Calculations on the Nb3O5 (102) surface (No. 9) (top layer Nb3O5, then Nb3O5, from the bulk band edges) with r2SCAN yield an ionization potential of 4.26 eV. Calculations on the GdP5 (10-1) surface (No. 11) (top layer 2 P, then GdP2, from the bulk band edges) with HSE06 yield an ionization potential of 5.94 eV. With r2SCAN, we obtain for the strontium fluoroberyllate (11-1) surface (No. 14) (top layer F (out of 3 F), then 2 F (out of 3 F) and Sr, from the bulk band edges) an ionization potential of 9.38 eV. With r2SCAN+rVV10, we obtain for the Sr5Bi2O2 (102) surface (No. 123) (top layer half a plane of Sr, then Sr and Sr, from the bulk band edges) an ionization potential of 2.18 eV. With r2SCAN+rVV10, we obtain for the ZrSe2S (100) surface (No. 11) (top layer Se, then S, from the bulk band edges) an ionization potential of 5.48 eV. Calculations on the C4H16I4N2O2Pb (100) surface (No. 14) (top layer OH, then H, H and H, from the bulk band edges) with HSE06 yield an ionization potential of 5.87 eV. Calculations on the rubidium calcium bromide (010) surface (No. 62) (top layer Br, then Ca, from the bulk band edges) with HSE06 yield an ionization potential of 7.40 eV. Calculations on the NiSc7Cl12 (11-20) surface (No. 148) (top layer Cl, then Cl and Cl, from the bulk band edges) with HSE06 yield an ionization potential of 4.17 eV. With HSE06, we obtain for the (11-1) surface of Be2Ge2As3P (C2) (ending in BeAs over GeAs, from the bulk band edges) an ionization potential of 5.37 eV. With r2SCAN+rVV10, we obtain for the C14H16N2O8Zn (120) surface (No. 2) (top layer HO, then H, from the bulk band edges) an ionization potential of 6.02 eV. With r2SCAN, we obtain for the (110) surface of ThRu4P12 (Im-3) (ending in half a plane of P over Ru2P2, from the bulk band edges) an ionization potential of 4.47 eV. With HSE06, we obtain for the RbTbS2 (10-14) surface (No. 166) (top layer S, then RbTb, from the bulk band edges) (remark: 4f levels left out) an ionization potential of 5.22 eV.